Ti6O11 (P1) by r2SCAN+U, with HSE06's ε∞ => max. Gamma-point phonon frequency (incl. LO/TO splitting) 842 cm⁻¹, largest principal refractive index 2.92